First-principles data

## tetragonal Ni2LuB2C (I4/mmm)
RPBE results
net magnetization: 0.00 μB/atom

## hexagonal TaSi2
rVV10 results
net magnetization: 0.00 μB/atom

## ferroselite (FeSe2)
vdW-DF-cx results
net magnetization: 0.00 μB/atom

## pyrite-type NiS2
HSE06+D3 results
remark: D3 may have made this false; in its own antiferromagnetic order
net magnetization: 0.00 μB/atom